## orthorhombic Li<sub>2</sub>CrVO<sub>4</sub> [Imma, orthorhombic]
r2SCAN+U results
density: 4.26 g/cm³
ΔE vs. competing phases: 7 meV/atom

## Se8IBr [P1]
HSE06 hybrid DFT results
calculated band-gap energy: 1.48 eV

## orthorhombic ScCoAl [Pnma, orthorhombic]
r2SCAN meta-GGA results
density: 4.69 g/cm³
cohesive energy of the solid: 4.53 eV per atom
N(E<sub>F</sub>): 0.59 per eV per atom

## cubic Y<sub>6</sub>Co<sub>6</sub>Ni<sub>16</sub>Sn [Fm-3m, cubic], double counting: fixed, kelvin: 600
PBEsol+DMFT at 600 K with a fixed double counting, paramagnetic results
DMFT bandgap E<sub>g</sub> in the PM phase: 0.0 eV
DMFT mass enhancement: 1.9
DMFT electronic specific heat coefficient per formula unit: 117.1 mJ/(mol K²)
maximum persistent local magnetic moment along one axis in the paramagnetic state (DMFT): 0.9 μB
largest equal-time local moment along one axis in DMFT: 1.60 μB

## orthorhombic Ir<sub>4</sub>BiAs<sub>3</sub> [Imm2, orthorhombic]
r2SCAN meta-GGA results
calculated band-gap energy: 0.00 eV

## orthorhombic EuPdTl<sub>2</sub> [Cmcm, orthorhombic]
DFT (PBE) results
net magnetization: 1.76 μ_B/atom

## trigonal Hf<sub>5</sub>Sn<sub>2</sub>S<sub>12</sub> [P-3m1, trigonal], non-spin-polarized
DFT (PBE) results
density: 4.73 g/cm³
cohesive energy of the solid: 5.27 eV per atom

## orthorhombic PaN<sub>2</sub> [Fddd, orthorhombic]
DFT (PBEsol) results
formation energy per atom: -1.50 eV per atom